DFT results

With r²SCAN+D4, we obtain for orthorhombic IrTeBr (Pmmn, #59) a magnetization M of 0.00 μB/atom.
Calculations on Na2Li3Mn3O8 (P-4) with r²SCAN+U (remark: the magnetic order is undecided) yield a magnetization M of 0.12 μB/atom.
Calculations on hexagonal K3VF5 (potassium vanadium fluoride) (P63/mcm, #193) with r²SCAN+U yield a maximum local magnetic moment of 2.26 Bohr magnetons, a μ_0M_s of 0.00 T and an energy of the lowest non-ferromagnetic order relative to the ferromagnetic state of -18 meV per magnetic atom.
Calculations on cubic KNbN2 (potassium niobium nitride) (Fd-3m, #227) with DFT-PBE yield a theoretical smallest direct gap of 1.45 eV.
Calculations on orthorhombic Mn3SeS2 (Immm, #71) with DFT-r2SCAN yield a magnetization M of 0.00 μB/atom.
Calculations on triclinic Mn2Fe3Ti3O12 (manganese iron titanium oxide) (P1, #1) with r²SCAN+U yield an energy above the lowest-energy combination of other phases of 22 meV atom⁻¹.
Calculations on monoclinic Na2(OH)2·3H2O (Cm, #8) with r²SCAN+rVV10 yield a V/N of 8.3 A^3/atom.
Calculations on cubic Zr-Ni-Pb compound ZrNiPb (F-43m, #216) with DFT-r2SCAN yield a formation energy of -0.50 eV per atom.
With r²SCAN+rVV10, we obtain for orthorhombic LiMn4AsTe3 (P2221, #17) a formation energy of -0.60 eV per atom.
Calculations on Na2TiO3 (C2/m) with DFT-r2SCAN yield a theoretical smallest direct gap of 3.75 eV.
Calculations on BaCu8P4 (I4/m) with DFT-PBE yield a theoretical bandgap of 0.00 eV.
Calculations on monoclinic SrOsSiO5 (C2/c, #15) with DFT-r2SCAN yield a V/N of 12.4 A^3/atom.